Calculated properties

crystal & space group & theory & mean distance between the aluminum site and the 6 closest atoms [Å] \\
\hline
AlCu2InO4 & C2/m & DFT (PBEsol) & 1.953 \\